Calculated properties

PBEsol+D3(BJ) gives tetragonal GeSnC2 (P-4m2) an energy of formation of 0.57 eV per atom.
GFN1-xTB (tight binding) gives zinc blende gallium arsenide (F-43m) (biaxially strained by -1% in the (001) plane) an energy relative to the unstrained cell of 1.267 meV/atom and a mean in-plane stress, positive in tension of -0.865 GPa.